Calculated properties

r2SCAN on HSE06 geometries gives a magnesium-for-gallium substitution next to a zinc-for-gallium substitution (Mg_Ga–Zn_Ga) in GaN (charge -1, spin 1/2, about C1 symmetry, nucleus: Ga with 4 N at 1.92 to 1.96 Å, 3.64 Å from the atom with the most spin) a ⁶⁹Ga nuclear quadrupole coupling eQV_zz/h of -7.78 MHz and a net spin within the atom's Voronoi cell of -0.002 electrons.